Simulation summary

When the (001) surface of ScAgTe2 in P-421m (13.7 Å film) is calculated with HSE, the surface energy γ is 0.29 J/m2.
When the Cr3W2V (110) surface in P4/mmm (film thickness 6.3 Å) is calculated with r²SCAN, the surface energy γ is 3.56 J/m2.
We ran r²SCAN on the (11-20) surface of MgAu2ZnAl in P3m1 (8.9 Å film) and found that its surface energy γ is 0.97 J/m2.
When the (100) surface of ScGeO in P4/nmm (5.5 Å film) is calculated with vdW-DF-C09 (remark: doubtful: it includes the strain energy of another functional's geometry), the surface energy γ is 1.37 J/m2.
When the Pb3MgS2Se2 (10-10) surface in R-3m (film thickness 3.6 Å) is calculated with AM05 (remark: doubtful: it includes the strain energy of another functional's geometry), the surface energy γ is 0.46 J/m2.
We ran r2SCAN+SOC on the PbZr2C MAX phase (11-20) surface (film thickness 6.7 Å) (remark: doubtful: it includes the strain energy of another functional's geometry) and found that its surface energy γ is 1.85 J/m2.
We ran PET-MAD-S 1.6 (machine-learned potential) on the (111) surface of alpha′-Ag3In in Pm-3m (7.2 Å film) and found that its surface energy γ is 0.73 J/m2.
We ran GAM on the NiRb2H4 (100) surface in I4/mmm (film thickness 5.9 Å) and found that its surface energy γ is 0.22 J/m2.
We ran GGA-PBEsol on the (110) surface of Rh3Ni7 in C2/m (13.8 Å film) and found that its surface energy γ is 2.66 J/m2.
We ran GGA-PBEsol on the (010) surface of BeZnS2 in Cm (5.4 Å film) and found that its surface energy γ is 0.64 J/m2.
When the (110) surface of Ti2TaSn in P4/mmm (7.2 Å film) is calculated with GGA-PBEsol, the surface energy γ is 1.80 J/m2.
We ran GGA-PBEsol on the Au3Pt (110) surface in P4/mmm (film thickness 4.1 Å) and found that its surface energy γ is 1.48 J/m2.
We ran r²SCAN on the SnCo2Zr2 (100) surface in P4/mbm (film thickness 10.6 Å) and found that its surface energy γ is 1.85 J/m2.
We ran r2SCAN+SOC on the In3NAsSb (010) surface in Cm (film thickness 6.1 Å) (remark: doubtful: it includes the strain energy of another functional's geometry) and found that its surface energy γ is 0.54 J/m2.
We ran HSE on the MnCrY2O6 (010) surface in P2_1/c (film thickness 8.5 Å) (remark: not the ground state) and found that its surface energy γ is 1.26 J/m2.
We ran HSE12 on the Pt3Ti2 (001) surface in Cmcm (film thickness 9.2 Å) (remark: doubtful: it includes the strain energy of another functional's geometry) and found that its surface energy γ is 1.76 J/m2.
We ran r2SCAN+rVV10 on the CuPd3Fe (100) surface in Cmcm (film thickness 7.8 Å) and found that its surface energy γ is 2.13 J/m2.
When the AlZn2Y4Mg (10-10) surface in R-3m (film thickness 7.3 Å) is calculated with PET-OMat-S (machine-learned potential), the surface energy γ is 1.02 J/m2.
We ran GGA-PBEsol on the AlAg (100) surface in P4/mmm (film thickness 7.1 Å) and found that its surface energy γ is 1.13 J/m2.
When the InBiO3 (11-20) surface in R3c (film thickness 11.7 Å) is calculated with vdW-DF3-opt1 (remark: doubtful: it includes the strain energy of another functional's geometry), the surface energy γ is 1.13 J/m2.
We ran DFT-LDA on the MnP-type IrSi (110) surface (film thickness 9.8 Å) (remark: doubtful: it includes the strain energy of another functional's geometry) and found that its surface energy γ is 2.58 J/m2.
We ran HSE on the (11-20) surface of NaSe in P63/mmc (11.6 Å film) and found that its surface energy γ is 0.34 J/m2.
We ran HSE on the CrMoW2N4 (11-20) surface in P-6m2 (film thickness 4.2 Å) (remark: doubtful: it includes the strain energy of another functional's geometry) and found that its surface energy γ is 2.38 J/m2.
We ran HSE03 on the AuTi2 (001) surface in I4/mmm (film thickness 11.1 Å) (remark: doubtful: it includes the strain energy of another functional's geometry) and found that its surface energy γ is 3.13 J/m2.